antipolar orthorhombic ZrO2 (Pbca) with 6.25% of the cations replaced by La and 3.12% of the anions by F (0 GPa, Zr30La2O62F2 quasirandom supercell, single configuration) was studied in r2SCAN (remark: not checked against measurements), where its calculated band gap (counting any defect levels) equals 4.21 eV.